tetragonal magnesium silver hafnium telluride MgAg2HfTe4 (space group I-42m) by DFT (r2SCAN) -> static dielectric constant 9.7
trigonal Y2CN2O2 (space group P-3m1) by DFT-PBEsol -> static dielectric constant 11.4